CaF2 (Fm-3m), Pd on Ca's site by DD-RSH-CAM (remark: this charge state isn't settled) -> d_NN(Pd–F) at q = +4 1.85 Å, Pd displacement from the ideal lattice site, charge state +4 0.01 Å, d_NN(Pd–F) at q = +2 1.87 Å, Pd displacement from the ideal lattice site, charge state +2 0.00 Å, d_NN(Pd–F) at q = +1 2.17 Å, Pd displacement from the ideal lattice site, charge state +1 0.01 Å